Computed values

According to r2SCAN meta-GGA, trigonal B$_2$NAs (space group P3m1) (remark: doubtful: it includes the strain energy of another functional's geometry) has an energy of formation of 0.28 eV/atom.
According to DFT-LDA, monoclinic Mn$_3$SSe$_2$ (space group C2/m) (remark: doubtful: it includes the strain energy of another functional's geometry) has an energy of formation of -0.12 eV/atom.
At the PBEsol+D3 level, cubic ordered KBr$_{0.75}$Cl$_{0.25}$ (space group Pm-3m) shows an energy of formation of -2.01 eV/atom.
At the PET-OMat-S (machine-learned potential) level, orthorhombic Y-Ni-Ga compound YNiGa$_3$ (space group Cmmm) shows an energy of formation of -0.51 eV/atom.
According to DFT (PBEsol), monoclinic hafnium tantalum nitride HfTaN$_2$ (space group C2/m) has an energy of formation of -1.35 eV/atom.
According to DFT (PBEsol), D023-ZrGa$_3$ has an energy of formation of -0.55 eV/atom.
According to RPBE, ScSi2NbO8 (space group I-4m2) (remark: doubtful: it includes the strain energy of another functional's geometry) has an energy of formation of -2.61 eV/atom.
According to DFT-LDA, orthorhombic Mn-Fe-Ni compound MnFeNi$_6$ (space group Cmmm) (remark: doubtful: it includes the strain energy of another functional's geometry) has an energy of formation of -0.03 eV/atom.
At the DFT (PBEsol) level, CHfSiO6 (space group P1) shows an energy of formation of -2.45 eV/atom.
At the PBE+U level, hexagonal gadolinium chromium antimonide Gd$_3$CrSb$_5$ (space group P6$_3$/mcm) shows an energy of formation of -0.66 eV/atom.
According to DFT (PBEsol), tetragonal copper manganese titanium sulfide Cu$_2$MnTiS$_4$ (space group I-42m) (remark: not the ground state) has an energy of formation of -0.70 eV/atom.
At the SevenNet-l3i5 (machine-learned potential) level, Zr5TiN6 (space group P-3m1) shows an energy of formation of -1.70 eV/atom.